DFT results

Task: estimate the BEEF-vdW result for Fe2Pt2Ni3 (Cmmm).
Answer: density of states within about 0.2 eV of the Fermi level 1.083 states/eV per atom, spin polarisation near the Fermi level -57.18 % and largest spin moment on one atom 2.657 μB

Task: estimate the PBEsol+SOC result for CrMnGe (P63/mmc).
Answer: density of states within about 0.2 eV of the Fermi level 1.316 states/eV per atom, largest spin moment on one atom 1.077 μB and largest orbital moment on one atom, in size 0.024 μB

Q: What does DFT (PBEsol) give for VNi<sub>3</sub>Se<sub>4</sub> (P-42m) ((001)-plane biaxial strain: +1%)?
A: The density of states within about 0.2 eV of the Fermi level is 1.027 states/eV per atom, the energy relative to the unstrained cell is 0.983 meV/atom and the mean in-plane stress, positive in tension is 0.824 GPa.

Task: estimate the DFT (LDA) result for Y<sub>4</sub>BiSb<sub>3</sub> (Cmmm).
Answer: density of states within about 0.2 eV of the Fermi level 0.147 states/eV per atom